TPSS predicts that Al2BP2As (P3m1, #156) has a hole conductivity effective mass (directional harmonic mean) of 0.281 m_0.
vdW-DF2 predicts that an InRh2Y3(110) slab (P4/mmm, #123) (film thickness 7.2 Å) (remark: doubtful: it includes the strain energy of another functional's geometry) has a specific surface energy of 0.87 J/m^2.
PET-OMat-S (machine-learned potential) predicts that Zr5Ti4Ir4 (I4/m) has a bulk elastic modulus of 144 GPa.
PET-OMat-S (machine-learned potential) gives SnTiZrS6 (R3, #146) (remark: doubtful: it includes the strain energy of another functional's geometry) an E_f of -1.00 eV per atom.
AM05 predicts that a GaCuMn(11-20) slab (P-6m2, #187) (film thickness 8.1 Å) (remark: doubtful: it includes the strain energy of another functional's geometry) has a specific surface energy of 1.90 J/m^2.
DFT-PBEsol predicts that the point defect In_Sn (site 1 of 2) in Sn3AgPd12 (P4/mmm, #123) (site fraction 1/6) has a substitution energy of 0.32 eV.
DFT-PBEsol predicts that Al substituting for Fe in Fe2PdNi (I4/mmm) (1 in 16) has an a-axis lattice constant of 3.625 Å, a lattice parameter c of 7.337 Å, a mean dopant–neighbour distance over the 12 closest atoms of 2.598 Å and a relative change in volume per atom of 0.351 %.
DFT (r2SCAN) gives the (110) surface of CaLaAuZn (F-43m) (5.2 Å film) a specific surface energy of 0.79 J/m^2.
DFT-PBEsol predicts that NbMnIrAl (F-43m) has an a-axis lattice constant of 6.056 Å, a mass density of 10.98 g/cm³, a mean nearest-neighbour distance of 2.622 Å and a separation of the closest pair of atoms of 2.622 Å.
DFT (r2SCAN) gives Pd6SrSb4 (P-6m2, #187) a density of states within about 0.4 eV of the Fermi energy of 0.424 states/eV per atom.
TM gives the point defect W_i (q = 0) in Al2WNb3C2 (P3m1, #156) (32-site supercell) a density of states within about 0.4 eV of the Fermi energy of 0.418 states/eV per atom.
PBEsol+DMFT predicts that the point defect Mo_Ti in Ruddlesden-Popper strontium orthotitanate (site fraction 1/5) has a largest persistent d-electron local moment in the paramagnet of 1.588 Bohr magnetons and a maximum instantaneous local moment of a d shell of 2.043 Bohr magnetons.
r²SCAN+rVV10 predicts that a neutral K interstitial in KCrS2 (R3m) (28-atom cell) has a net spin magnetic moment per cell of 22 Bohr magnetons and a largest on-site spin moment of 3.134 Bohr magnetons.
WC predicts that the (11-20) surface of Co3Al (P-6m2) (3.8 Å film) has a magnetization M of 1.16 Bohr magnetons per atom.
HSEsol gives a BiCoZr3(001) slab (P21/m, #11) (film thickness 13.9 Å) a vacuum work function of 3.34 eV.
DFT-PBEsol predicts that the point defect V_Ge (q = 0) (site 4 of 10) in Ge10Si5C (P1, #1) (32-site supercell) (remark: doubtful: it relaxed to a cell whose proportions differ from the given one's by over 8%) has a density of states within about 0.4 eV of the Fermi energy of 0.153 states/eV per atom.